Simulation summary

r2SCAN predicts that tetragonal Be2STe [I-42d, tetragonal] (+3.6% biaxial strain in the (001) plane) has a calculated band gap of 2.27 eV.
r2SCAN predicts that monoclinic In4Al2NSb3As2 [Pm, monoclinic] has a calculated band gap of 0.00 eV.
r2SCAN predicts that rhombohedral AuCrO2 [R-3m, rhombohedral] (remark: not the ground state) has a calculated band gap of 1.21 eV.
r2SCAN+D3(BJ)-ATM gives monoclinic VW2CN2 [C2, monoclinic] a calculated band gap of 0.00 eV.